DFT results

* Ga5 P4 Sb1 [Cm, #8]: hybrid DFT (HSE06) mean distance from Ga to its 4 nearest neighbours 2.426 Å
* indium gallium aluminum antimonide (In<sub>2</sub>GaAlSb<sub>4</sub>) [Amm2, #38]: hybrid DFT (HSE06) mean distance from Ga to its 4 nearest neighbours 2.688 Å